Calculated properties

GGA-PBEsol gives Cs2PbHfSe4 [P2/m] a formation energy of -1.11 eV per atom.
r2SCAN-L gives Al3Mo2Cu [P4/mmm] a calculated E_gap of 0.00 eV.
HSE predicts that Li2MgCoN2 [R3m] (remark: not the ground state; doubtful: it includes the strain energy of another functional's geometry) has a formation energy of -0.46 eV per atom.
r2SCAN+D3(BJ) gives WNb2S4Se2 [P3m1] a cell volume per atom of 20.3 Å^3/atom.
r2SCAN+rVV10 predicts that Sc4PbAsTe2 [P2/m] has a cell volume per atom of 24.3 Å^3/atom.
HSE predicts that NiZn2Cu4 [R3m] has a mean density of states in a window of roughly ±0.2 eV centred on E_F of 0.289 states/eV per atom.
GGA-PBEsol gives HfGeSi2O8 [P3] (+1.6% equibiaxial strain in (0001), other strain components zero) an effective mass of electrons of 0.67 mₑ.
r2SCAN-L predicts that Ta2MoWS8 [Pmm2] (remark: doubtful: it includes the strain energy of another functional's geometry) has a formation energy of -1.05 eV per atom.
MACE-MPA-0 (machine-learned potential) predicts that ZnHf4In5 [P4/mmm] (remark: without LO-TO splitting) has a highest-frequency Γ mode without LO–TO splitting of 146 cm⁻¹.
GFN1-xTB (tight binding) predicts that BN [Fmm2] (+4.5% shear strain between [100] and [010]) has a strain energy of 0.039 meV atom⁻¹ and a shear stress σ_s of 0.035 GPa.
HSE gives Ba2SrIn2As4 [C2/m] (+2.4% biaxial strain in the (001) plane, other dimensions held) an average distance from each atom to its closest neighbor of 2.874 angstrom, a min. In–1NN distance of 2.607 angstrom and a longest In bond length in the first coordination shell of 2.866 angstrom.
TASK gives Al2SeSCl2 [Pm] (ε_[010] = -1.2%, uniaxial) an E_onset (α = 10 μm⁻¹) of 6.266 eV, a reflectivity R(λ = 589 nm) of 8.984 %, a refractive index at a wavelength of 589 nm of 1.856, a k at 589 nm of 0.000, a refractive index at a wavelength of 193 nm of 2.545 and a k at 193 nm of 0.175.
r²SCAN gives Co6CuAg [Pmm2] (at 2.5 GPa) a cell volume per atom of 11.6 Å^3/atom.
r²SCAN predicts that Ti6PtIn [Pm-3] (under 1.5 GPa) has a cell volume per atom of 16.6 Å^3/atom.
PET-OMat-S (machine-learned potential) gives Pb5S4Se [I4/m] a bulk modulus B of 49 GPa.
AK13 predicts that Li12As2BiP [Imm2] (ε_[010] = -1.2%, uniaxial) has a calculated minimum direct band gap of 2.415 eV.
SevenNet-0 (machine-learned potential) predicts that GaSc7N8 [R-3m] (remark: without LO-TO splitting) has a highest-frequency Γ mode without LO–TO splitting of 662 cm⁻¹.
r²SCAN predicts that In5GaN5As [Cm] ((001)-plane biaxial strain: -2%) has a cell volume per atom of 16.2 Å^3/atom.
CHGNet 0.3.0 (machine-learned potential) predicts that SrCuSeF [P4/nmm] (+1.5% biaxial strain in the (001) plane) has a strain energy of 1.667 meV atom⁻¹ and a half-trace of the in-plane stress tensor (compression negative) of 0.921 GPa.
HSE06+BSE gives Li3N (lithium nitride) [Cmcm] a median photon energy hν for optical transitions of 4.737 eV.
HSE06+D3 gives BiInS3 [R3m] (with the lattice vectors of BiInSe3) an average distance from each atom to its closest neighbor of 2.692 angstrom and a mean distance between the S site and its first-shell neighbors of 2.789 angstrom.
r²SCAN gives MnPd4 [P-1] (-0.5% uniaxial strain along [010]) a lattice constant a of 3.945 angstrom, a unit cell dimension b of 4.752 angstrom, a lattice constant c of 4.790 angstrom, a density of 10.69 g/cm³, an average distance from each atom to its closest neighbor of 2.742 angstrom and a min. Pd–1NN distance of 2.741 angstrom.
r²SCAN gives HoFe3B2 [P6/mmm] a calculated E_gap of 0.00 eV.
optB88-vdW gives Pt5Cu3 [P4/mmm] a formation energy of -0.09 eV per atom.